Simulation summary

Q: What does HSE06 on r2SCAN geometries give for a Zn atom (bonded to 4 O at 1.87 to 2.05 Å) in underdense amorphous InGaZnO4 of density 4.75 g/cm³ (undefected host, quenched structure no. 5) (remark: such values missed their lab check; a learned potential made the glass)?
A: The C_Q(⁶⁷Zn) is 27.5 MHz.

Q: What does HSE06 on r2SCAN geometries give for a Zn atom (neighbours O at 1.88, 1.88 and 1.97 Å; nearest metal Zn at 2.84 Å; 2.76 Å from the defect) at an O vacancy (charge +2; the missing O was bonded to 1 In and 3 Zn; nearest metals In at 2.1 Å, Zn at 2.3 Å, Zn at 2.5 Å, Zn at 2.8 Å and Ga at 3.4 Å) in a-InGaZnO (In:Ga:Zn = 1:1:2) (remark: such values missed their lab check; a learned potential made the glass)?
A: The C_Q(⁶⁷Zn) is 54.9 MHz and the electric-field-gradient (EFG) asymmetry η is 0.18.

Q: What does DFT-r2SCAN give for a Zn atom (bonded to 4 O; 3.93 Å from the defect) at an O vacancy holding one H (charge -1; as H on metal; the missing O was bonded to 2 Ga and 1 Zn; nearest metals Ga at 1.7 Å, Zn at 1.8 Å, Ga at 2.5 Å, Zn at 3.1 Å and Zn at 3.3 Å) in a-GaZnO (Ga:Zn = 1:5) (remark: such values missed their lab check; a learned potential made the glass; metals trap two of the electrons, and in HSE06 such forms are almost never as stable as charge +1)?
A: The C_Q(⁶⁷Zn) is 26.4 MHz and the electric-field-gradient (EFG) asymmetry η is 0.59.

Q: What does DFT-r2SCAN give for a Zn atom (bonded to 4 O; 3.57 Å from the defect) at an O vacancy (charge +2; the missing O was bonded to 3 Ga; nearest metals Ga at 2.3 Å, Ga at 2.3 Å, Ga at 2.6 Å, Ga at 2.8 Å and Ga at 3.5 Å) in a-GaZnO (Ga:Zn = 5:1) (remark: such values missed their lab check; a learned potential made the glass)?
A: The C_Q(⁶⁷Zn) is -30.4 MHz and the electric-field-gradient (EFG) asymmetry η is 0.80.

Task: estimate the LAK on r2SCAN geometries result for a Zn atom (bonded to 4 O; 2.48 Å from the defect) at interstitial H (charge -1; as a hydroxyl; nearest metals In at 2.4 Å, Zn at 2.5 Å, In at 2.5 Å, In at 2.8 Å and In at 2.9 Å) in a-InGaZnO (In:Ga:Zn = 4:1:1) (remark: such values missed their lab check; a learned potential made the glass; metals trap two of the electrons, and in HSE06 such forms are almost never as stable as charge +1; includes a lasting rearrangement of the glass).
Answer: C_Q(⁶⁷Zn) 32.6 MHz

Task: estimate the r2SCAN with semicore states result for a Zn atom (bonded to 4 O at 1.88 to 2.02 Å) in amorphous In-Ga-Zn oxide (In:Ga:Zn = 2:1:1) (defect-free, quenched sample 3) (remark: such values missed their lab check; a learned potential made the glass).
Answer: C_Q(⁶⁷Zn) 22.4 MHz

Q: What does HSE06 on r2SCAN geometries give for a Zn atom (bonded to 4 O; 3.68 Å from the defect) at an O vacancy holding two H (charge 0; as two H on metals; the missing O was bonded to 3 In and 1 Ga; nearest metals Ga at 1.9 Å, In at 2.3 Å, In at 2.6 Å, In at 2.6 Å and Ga at 3.3 Å) in a-InGaZnO (In:Ga:Zn = 2:1:2) (remark: such values missed their lab check; a learned potential made the glass)?
A: The C_Q(⁶⁷Zn) is 16.3 MHz.

Q: What does HSE06 on r2SCAN geometries give for a Zn atom (bonded to 6 O at 1.98 to 2.43 Å) in a-InGaZnO (In:Ga:Zn = 5:1:3) (undefected host, quenched structure no. 1) (remark: such values missed their lab check; a learned potential made the glass)?
A: The C_Q(⁶⁷Zn) is -7.1 MHz.

Task: estimate the LAK on r2SCAN geometries result for a Zn atom (bonded to 4 O at 1.93 to 2.02 Å) in a-GaZnO (Ga:Zn = 1:2) (undefected host, quenched structure no. 1) (remark: such values missed their lab check; a learned potential made the glass).
Answer: C_Q(⁶⁷Zn) 16.2 MHz

Q: What does HSE06 on r2SCAN geometries give for a Zn atom (bonded to 5 O; to 4 O without the defect; 2.28 Å from the defect) at interstitial H (charge +1; as a hydroxyl; nearest metals Zn at 2.3 Å, In at 2.4 Å, In at 2.5 Å, Zn at 2.6 Å and In at 3.0 Å) in a-InGaZnO (In:Ga:Zn = 5:1:6) (remark: such values missed their lab check; a learned potential made the glass)?
A: The C_Q(⁶⁷Zn) is 22.1 MHz.

Task: estimate the LAK on r2SCAN geometries result for a Zn atom (neighbours O at 1.96, 1.98, 2.06 and 2.06 Å; nearest metal Zn at 3.08 Å; 2.13 Å from the defect) at an O vacancy (charge +2; the missing O was bonded to 1 In, 1 Ga and 2 Zn; nearest metals Zn at 1.7 Å, Zn at 2.1 Å, Ga at 2.3 Å, In at 2.7 Å and Zn at 3.1 Å) in a-InGaZnO (In:Ga:Zn = 1:1:4) (remark: such values missed their lab check; a learned potential made the glass).
Answer: C_Q(⁶⁷Zn) 26.5 MHz and electric-field-gradient (EFG) asymmetry η 0.21

Task: estimate the DFT-r2SCAN result for a Zn atom (bonded to 4 O; to 5 O without the defect; 2.03 Å from the defect) at an O vacancy holding one H (charge +1; as H on metal; the missing O was bonded to 4 Zn; nearest metals Zn at 2.0 Å, Zn at 2.1 Å, Zn at 2.2 Å, Zn at 2.6 Å and Zn at 3.6 Å) in a-InZnO (In:Zn = 1:5) (remark: such values missed their lab check; a learned potential made the glass; includes a lasting rearrangement of the glass).
Answer: C_Q(⁶⁷Zn) 14.5 MHz and electric-field-gradient (EFG) asymmetry η 0.87

Q: What does r2SCAN with semicore states give for a Zn atom (bonded to 4 O at 1.85 to 2.06 Å) in a-InZnO (In:Zn = 1:3) (undefected host, quenched structure no. 4) (remark: such values missed their lab check; a learned potential made the glass)?
A: The C_Q(⁶⁷Zn) is -32.9 MHz.

Task: estimate the DFT-r2SCAN result for a Zn atom (bonded to 4 O; 2.82 Å from the defect) at interstitial H (charge -1; as a hydroxyl; nearest metals In at 2.6 Å, Zn at 2.7 Å, In at 2.8 Å, Zn at 2.8 Å and Zn at 2.9 Å) in a-InZnO (In:Zn = 1:2) (remark: such values missed their lab check; a learned potential made the glass; metals trap two of the electrons, and in HSE06 such forms are almost never as stable as charge +1; includes a lasting rearrangement of the glass).
Answer: C_Q(⁶⁷Zn) 14.4 MHz and electric-field-gradient (EFG) asymmetry η 0.23

Task: estimate the HSE06 on r2SCAN geometries result for a Zn atom (bonded to 4 O; 3.24 Å from the defect) at interstitial H (charge +1; as a hydroxyl; nearest metals In at 2.6 Å, Ga at 2.6 Å, In at 2.8 Å, In at 3.1 Å and In at 3.1 Å) in a-InGaZnO (In:Ga:Zn = 3:2:1) (remark: such values missed their lab check; a learned potential made the glass; includes a lasting rearrangement of the glass).
Answer: C_Q(⁶⁷Zn) 18.6 MHz

Task: estimate the DFT-r2SCAN result for a Zn atom (bonded to 4 O at 1.90 to 2.02 Å) in a-InGaZnO (In:Ga:Zn = 4:2:3) (undefected host, quenched structure no. 5) (remark: such values missed their lab check; a learned potential made the glass).
Answer: C_Q(⁶⁷Zn) -15.2 MHz and electric-field-gradient (EFG) asymmetry η 0.24

Q: What does DFT-r2SCAN give for a Zn atom (bonded to 4 O; 3.02 Å from the defect) at interstitial H (charge +1; as a hydroxyl; nearest metals Ga at 2.4 Å, Ga at 2.6 Å, Zn at 2.6 Å, Zn at 2.6 Å and Zn at 2.6 Å) in a-GaZnO (Ga:Zn = 1:1) (remark: such values missed their lab check; a learned potential made the glass; includes a lasting rearrangement of the glass)?
A: The C_Q(⁶⁷Zn) is -7.2 MHz and the electric-field-gradient (EFG) asymmetry η is 0.23.

Q: What does HSE06 on r2SCAN geometries give for a Zn atom (bonded to 4 O at 1.88 to 2.08 Å) in a-InZnO (In:Zn = 2:1) (undefected host, quenched structure no. 2) (remark: such values missed their lab check; a learned potential made the glass)?
A: The C_Q(⁶⁷Zn) is 32.5 MHz.

Q: What does HSE06 on r2SCAN geometries give for a Zn atom (bonded to 4 O at 1.94 to 1.99 Å) in amorphous In-Ga-Zn oxide (In:Ga:Zn = 1:3:6) (defect-free, quenched sample 1) (remark: such values missed their lab check; a learned potential made the glass; the sign means little, as η is near 1)?
A: The C_Q(⁶⁷Zn) is -15.2 MHz.